Simulation summary

- ordered Sc2Al0.5Ga0.5N (P-6m2), keeping the Sc4InGaN2 lattice: DFT-PBEsol mean distance to the nearest neighbour 2.417 Å, mean distance from the Al site to its 12 nearest neighbours 3.135 Å
- ordered LiTa0.5Nb0.5O3 (Amm2): PET-OMat-S (machine-learned potential) (remark: without LO-TO splitting) highest zone-center phonon frequency 863 cm⁻¹
- RuCo2Ag (P3m1): DFT-r2SCAN net magnetic moment 0.85 μB per atom
- ordered AgInSe0.5S1.5 (Pm): LAK density of states within about 0.4 eV of the Fermi level 0.047 states/eV per atom
- MoTaC2 (P63/mmc), on the lattice of MoVC2: DFT-PBEsol density of states within about 0.2 eV of the Fermi level 0.432 states/eV per atom
- CaScZn4 (F-43m): PET-OMat-S (machine-learned potential) formation energy -0.26 eV per atom
- CdLaLuSiO6 (R3): r2SCAN+D4 (remark: without LO-TO splitting) highest zone-center phonon frequency 736 cm⁻¹
- ordered Sc2Hf0.5Ti0.5Ir3 (C2/m), -0.5% isotropic strain within the (100) plane: DFT-HSE06 volume 16.3 Å³ per atom
- Na2HgSiS3Se (Cm): B1WC calculated smallest direct gap 2.616 eV
- CdAl2Te2Se2 (C2): DFT-HSE06 volume 29.6 Å³ per atom
- Sn4CdS3Se2 (I4mm): DFT-r2SCAN density 5.469 g/cm³, mean distance to the nearest neighbour 2.705 Å, lattice constant a 4.142 Å, lattice constant c 29.78 Å, mean distance from the Sn site to its 6 nearest neighbours 2.972 Å
- ZrNiZnAl (P-3m1): DFT-r2SCAN density 6.470 g/cm³, mean distance to the nearest neighbour 2.546 Å, lattice constant a 4.216 Å, lattice constant c 8.080 Å, mean distance from the Zn site to its 11 nearest neighbours 2.757 Å